Simulation summary

Formula & Symmetry & Functional & Remark & Mixing energy relative to BePo and MgPo in the F-43m structure [meV atom⁻¹] \\
\hline
MgBePo2 & P-4m2 & PET-MAD-S 1.6 (machine-learned potential) & doubtful: the cell and its end members may not have kept one structure & 57.88 \\